crystal & symmetry & system & method & DOS within ~0.2 eV of E_F [states/eV per atom] \\
\hline
La2PtAl (11-20) surface & R3m, rhombohedral & 11.3 Å film & DFT-HSE06 & 0.721 \\